[PBE+D3(BJ)] AgAl3 in C2/m, (100) surface, 9.6 Å film (remark: doubtful: the k-mesh, or the interpolation on it, may be too coarse): DOS near EF (about ±0.2 eV) = 0.349 states/eV per atom
[LDA] ordered In₀.₅Al₀.₅As in P3̄m1, trigonal: DOS near EF (about ±0.2 eV) = 0.396 states/eV per atom, average Fermi velocity = 6.586 10⁵ m/s
[r2SCAN] TiCoNiSi₆ in I4mm, tetragonal: DOS near EF (about ±0.2 eV) = 0.302 states/eV per atom
[r2SCAN] YTaC₂ (101̄0) in R3̄m, rhombohedral, 4.7 Å slab: DOS near EF (about ±0.2 eV) = 0.806 states/eV per atom
[LDA] PtNiSi2 in Pmn21, (100) surface, 3.5 Å film: DOS near EF (about ±0.2 eV) = 0.734 states/eV per atom
[PBEsol] CoPt2Cu in Pmmm, (110) surface, 8.6 Å film: DOS near EF (about ±0.2 eV) = 1.028 states/eV per atom, largest atomic spin magnetic moment = 2.017 Bohr magnetons
[revPBE] Cu (copper), (001) slab, t ≈ 11 Å, outermost Cu atoms replaced with Pt: DOS near EF (about ±0.2 eV) = 0.663 states/eV per atom
[vdW-DF-C09] TaSnSe₄ in P2/m, monoclinic: DOS near EF (about ±0.2 eV) = 0.446 states/eV per atom
[PBEsol] TiCoSi₄ (0 1 0) in Amm2, orthorhombic, 3.5 Å slab: DOS near EF (about ±0.2 eV) = 0.801 states/eV per atom
[PBEsol] ZrTaC2 in P4/mmm, (110) surface, 9.1 Å film: DOS near EF (about ±0.2 eV) = 0.215 states/eV per atom
[SCAN] BaPtGe (0 0 1) in P2₁3, cubic, 13.7 Å slab: DOS near EF (about ±0.2 eV) = 0.405 states/eV per atom
[PBE] CuPt-type GaAs₀.₅Sb₀.₅ (remark: doubtful): DOS near EF (about ±0.2 eV) = 0.021 states/eV per atom
[PBE] face-centered cubic rhodium (0 0 1), 15.2 Å slab: DOS near EF (about ±0.2 eV) = 1.464 states/eV per atom
[LDA] ZrMoN₂ (112̄0) in P6̄m2, hexagonal, 4.4 Å slab: DOS near EF (about ±0.2 eV) = 0.742 states/eV per atom
[LDA] NbNiSi (1 1 0) in F4̄3m, cubic, 7.9 Å slab: DOS near EF (about ±0.2 eV) = 0.441 states/eV per atom
[LDA] HfNbO4 in Pmmn, (010) surface, 5.4 Å film: DOS near EF (about ±0.2 eV) = 0.338 states/eV per atom